Simulation summary

| Formula | Space group | Case | Theory | Remark | Result | observed |
|---|---|---|---|---|---|---|
| Ba2ScPd4Sn3 | P-4m2 | neutral point defect Vac(Sn) (4-fold site), 30 atoms per supercell | r2SCAN | - | near-Fermi-level density of states (DOS, window half-width ≈ 0.4 eV) 0.626 states/eV per atom | - |
| V2Ru (0001) surface | P-3m1 | 13.3 Å thick | HSE06 | - | electron work function 4.00 eV | - |
| LaY3AgAu | I4/mmm | - | PBEsol | - | volume per atom 26.0 Å^3/atom | - |
| LiSr2RuO6 (100) surface | I4/m | 5.4 Å thick | r2SCAN | - | γ_surf 0.95 J m⁻² | - |
| TiCrC2 | P63/mmc | N substituting for C, 1 in 16 | PBEsol | - | near-Fermi-level density of states (DOS, window half-width ≈ 0.4 eV) 0.266 states/eV per atom | - |
| Ga6Al2P5Sb3 | R3m | neutral P-on-Al antisite (site 2 of 2), 48-atom cell | HSE06 | - | theoretical E_LUMO − E_HOMO 0.065 eV | - |
| In3GaP4 | R3m | neutral point defect Vac(P) (site 3 of 8), 48 atoms per supercell | PBEsol | doubtful | total spin moment ms of the cell 0.957 Bohr magnetons | - |
| RbBS3 (001) surface | P21/c | 5.6 Å thick | r2SCAN+D3(BJ) | - | E_vac − E_CBM 2.48 eV | - |
| K2HSBr | P21/m | (010) surface, 14.4 Å film | PBEsol | - | γ_surf 0.22 J m⁻² | - |
| MgPSe3 | - | point defect Si(P) in a sheet, 12.5% Si substitution | r2SCAN+D4 | doubtful | total spin moment ms of the cell 1 Bohr magnetons | - |
| WPd2 (100) surface | Immm | 4.1 Å thick | rMS-RPBEl | doubtful | near-Fermi-level density of states (DOS, window half-width ≈ 0.2 eV) 1.120 states/eV per atom | - |
| NaBi2TaO6 | R3 | point defect Zr(Ta), sublattice concentration 1/4 | PBEsol | - | total spin moment ms of the cell 1 Bohr magnetons; maximum site-projected spin moment 0.152 Bohr magnetons | - |
| Ni3CuAl4 | Im-3m | neutral Al vacancy, 32-atom cell | HSE06 | - | near-Fermi-level density of states (DOS, window half-width ≈ 0.4 eV) 0.268 states/eV per atom | - |
| rocksalt strontium monoxide | - | point defect In(Sr), sublattice concentration 1/16 | AM05 | - | theoretical widest band gap in the vicinity of the Fermi level 1.607 eV; theoretical E_LUMO − E_HOMO 0.000 eV | undoped SrO (Fm-3m): band gap 5.8 eV |
| MgTi2O4 | R3m | point defect Se(O) (site 4 of 4), sublattice concentration 1/16 | r2SCAN+D3(BJ) | doubtful: it includes the strain energy of another functional's geometry | substitution energy 5.19 eV | - |
| ZrSHBr | R3m | - | HSEsol | - | theoretical smallest valence-to-conduction band gap at the same k-point 2.940 eV | - |
| GeSbTe3 | R3m | - | r2SCAN+rVV10 | - | volume per atom 30.1 Å^3/atom | - |
| Cs2SCl4Br2 | I4/mmm | point defect Se(Br), sublattice concentration 1/8 | r2SCAN | - | total spin moment ms of the cell 1 Bohr magnetons; maximum site-projected spin moment 0.451 Bohr magnetons | - |
| Ti2Co3Al2 (11-20) surface | R3m | 4.1 Å thick | r2SCAN | doubtful | γ_surf 1.78 J m⁻² | - |
| CaBiBS4 | C2/m | two-dimensional (2D) nanosheet, 2 layers thick | HISS+SOC | - | ionization potential (IP) 6.90 eV | - |
| Al5AsTe3Se | Imm2 | - | r2SCAN | - | volume per atom 22.7 Å^3/atom | - |
| ScAgH4Cr2O10 | P-1 | Nb substituting for Cr, 1 in 6 | PBEsol | - | theoretical widest band gap in the vicinity of the Fermi level 1.313 eV; theoretical E_LUMO − E_HOMO 0.074 eV | - |
| Mn2Ni12InGa | I4/mmm | - | r2SCAN | - | near-Fermi-level density of states (DOS, window half-width ≈ 0.4 eV) 0.662 states/eV per atom; spin polarization P close to the Fermi level -37.98 %; maximum site-projected spin moment 3.619 Bohr magnetons; energy of mixing ΔE_mix (reference states: MnNi6Ga and MnNi6In, both in space group P4/mmm) 7.914 meV per atom | - |
| CoCuSnBi | P3m1 | neutral point defect Vac(Bi), 36 atoms per supercell | PBEsol | - | near-Fermi-level density of states (DOS, window half-width ≈ 0.4 eV) 0.681 states/eV per atom | - |